First-principles data

[PET-OMat-S (machine-learned potential)] CoCuSn2 (P-3m1), (10-10) surface, 13.8 Å film: surface energy = 0.93 J/m2